Calculated properties

1. HfZrVSe$_6$ (hafnium zirconium vanadium selenide), 2D form: MACE-MPA-0 (machine-learned potential) ΔE$_{mix}$ vs. isostructural 2D Hf$_2$VSe$_6$ and 2D Zr$_2$VSe$_6$ 0.976 meV atom⁻¹